Computed values

## NbCo2Ni2Ag (Imm2)
DFT-LDA results
remark: doubtful
transverse speed of sound in a polycrystal: 3.320 km/s
elastic Debye temperature: 484.8 K